Calculations on LaNiIrO6 [P312] with r²SCAN+U yield an absolute local spin moment on Ni including SOC of 1.03 μB, an absolute local spin moment on Ir including SOC of 0.97 μB and an absolute local spin moment on O including SOC of 0.19 μB. Calculations on Sc3As2P [P-3m1] with r²SCAN yield a 400–700 nm absorption cross section per volume of a sphere in water in the small-particle limit of 12 μm²/μm³ and a 700–1350 nm absorption cross section per volume of a sphere in water in the small-particle limit of 3.9 μm²/μm³. With r²SCAN, we obtain for FeNi12Al3 [P4/mmm] a Fe–Ni nearest-neighbor distance of 2.47 angstrom, a minimum Ni–Ni interatomic distance of 2.47 angstrom and a Ni–Al nearest-neighbor distance of 2.49 angstrom. With HSE06, we obtain for KCu2TaS4 [Ama2] a calculated minimum direct band gap of 3.07 eV, a calculated E_g (with SOC) of 3.02 eV and a calculated E_g^dir (with SOC) of 3.05 eV. With r²SCAN, we obtain for ScAu3Al7 [R-3c] a Fermi-level DOS including spin-orbit effects of 0.18 per eV per atom. With r²SCAN+rVV10, we obtain for Ba2AgUS5 [Cmc2_1] an n-type DOS effective mass of 8.9 m_e, an effective density of states in the conduction band at 300 K of 6.7e+20 per cm³, an energy offset of the next same-spin conduction band of 0.00 eV, a hole effective mass of 2.2 m_e, a hole DOS effective mass of 3.9 m_e and an effective density of states at the valence band edge at 300 K of 1.9e+20 per cm³. Calculations on PdPtAgBi [F-43m] with r²SCAN yield an enthalpy of formation of -0.1 eV/atom. Calculations on Hf9W4As [P6_3/mmc] with r²SCAN yield a g(E_F) of 0.55 per eV per atom. With r²SCAN, we obtain for Mg8AuSn2 [Immm] a number of electrons in occupied 5d states per Au atom of 9.8, a barycentre of the filled part of the Au 5d band referenced to the Fermi energy of -5.44 eV, a number of electrons in occupied 5s states per Sn atom of 1.8, a barycentre of the filled part of the Sn 5s band referenced to the Fermi energy of -7.81 eV, a number of electrons in occupied 5p states per Sn atom of 4.4 and a barycentre of the filled part of the Sn 5p band referenced to the Fermi energy of -2.98 eV. Calculations on SrPt2InSn [P4/nmm] with r²SCAN yield a cell volume per atom of 23 Å^3/atom. Calculations on the 119Sn Mössbauer parameters of SrMgAg2Sn2 [P-3m1] with r²SCAN yield a Sn Mössbauer shift δ (w.r.t. CaSnO3 or SnO2) of 2.00 mm/s, a quadrupolar splitting for Sn of -0.69 mm/s, a Sn-site V_zz of 8.27 ×10²¹ V/m² and a η_Q(Sn) of 0.00. Calculations on La3MgPt2AuIn2 [Amm2] with r²SCAN yield a stiffness matrix element C11 of 116 GPa, a stiffness matrix element C12 of 74.0 GPa, a stiffness matrix element C13 of 75.6 GPa, a stiffness matrix element C22 of 118 GPa, a stiffness matrix element C23 of 51.5 GPa and a stiffness matrix element C33 of 110 GPa.